{"compound": "CaCu2SiS4", "space_group": "I-42m", "method": "DFT (r2SCAN)", "remark": "signs depend on the cell's orientation", "piezoelectric stress coefficient (e14) [C/m²]": -0.32, "piezoelectric stress coefficient (e36) [C/m²]": -1.20}
{"compound": "CaSc2MoO6", "space_group": "P1", "method": "r2SCAN+U and HSE06", "remark": "signs depend on the cell's orientation", "piezoelectric stress coefficient (e31) [C/m²]": -0.18, "piezoelectric stress coefficient (e32) [C/m²]": -0.06, "piezoelectric stress coefficient (e33) [C/m²]": -0.56, "piezoelectric stress coefficient (e34) [C/m²]": -0.13, "piezoelectric stress coefficient (e35) [C/m²]": 0.05, "piezoelectric stress coefficient (e36) [C/m²]": -0.14}